Simulation summary

crystal  case  theory  remark  initial-state O 1s binding-energy shift (relative to its element's mean in the defect-free film) [eV]  initial-state O 1s binding-energy shift (relative to the same atom without the defect) [eV]
reduced-density amorphous InGaZnO$_4$ (ρ = 5.24 g cm⁻³)  O atom (bonded to 2 Ga and 1 Zn; 3.53 Å from the defect) at interstitial H (charge -1; as a hydroxyl; nearest metals Ga at 2.3 Å, Zn at 2.6 Å, Ga at 2.7 Å, Ga at 3.0 Å and In at 3.6 Å)  DFT-r2SCAN  not checked against measurements; a learned potential made the glass; metals trap two of the electrons, and in HSE06 such forms are almost never as stable as charge +1; without the cell's charged background, about 0.2 eV higher per unit of positive charge; with the core hole its sign may differ  -0.28  0.09